diffusion of Ti along the (10-12)[1-210] symmetric tilt GB in hcp Ru; r²SCAN (remark: this method missed its lab check; may depend on the cell's width); migration energy of the Ti interstitial or interstitialcy along [10-1-1]: 1.44 eV